formula & space group & case & theory & formation energy of a vacancy of the most electronegative species [eV] & total magnetic moment change ΔM upon vacancy formation [μB] \\
\hline
P2O3 & P21 & neutral O vacancy & HSE06+D3 & 2.80 & 0.00 \\
ordered Hf$_{0.5}$Ti$_{0.5}$B$_2$ & P6/mmm & neutral B vacancy & r2SCAN meta-GGA & 3.23 & 0.00 \\
C$_{26}$Sc$_6$Ti$_{20}$W & Fm$\bar{3}$m & neutral C vacancy & r2SCAN meta-GGA & 0.60 & -0.01 \\
N$_2$ScTi$_2$ & Immm & neutral N vacancy & r2SCAN meta-GGA & 4.63 & 0.00 \\
C$_2$HfMo & P6$_3$/mmc & neutral C vacancy & r2SCAN meta-GGA & 1.80 & 1.85 \\
GeO$_5$Rb$_4$ & P$\bar{1}$ & neutral O vacancy & HSE06 hybrid DFT & 0.01 & 0.00 \\
Fe2Co & I4/mmm & neutral Co vacancy & r2SCAN meta-GGA & 2.30 & -1.59 \\
Lu2ScSiC & Cmcm & neutral C vacancy & r2SCAN meta-GGA & 1.83 & 0.00 \\
NRe$_3$ & P6$_3$/mmc & neutral N vacancy & r2SCAN meta-GGA & 0.82 & 0.00 \\
LiNaO & Pnma & neutral O vacancy & r2SCAN meta-GGA & 6.67 & 0.00 \\
Ba2BiAlO6 & Fm-3m & neutral O vacancy & r2SCAN meta-GGA & 1.33 & 0.00 \\
C$_4$Hf$_2$TiW & P2/m & neutral C vacancy & r2SCAN meta-GGA & 0.39 & 0.00 \\
C$_2$TaTi & R$\bar{3}$m & neutral C vacancy & r2SCAN meta-GGA & 0.73 & 0.00 \\
ordered Hf$_{0.5}$Ti$_{0.5}$N & R$\bar{3}$m & neutral N vacancy & r2SCAN meta-GGA & 3.35 & 0.00 \\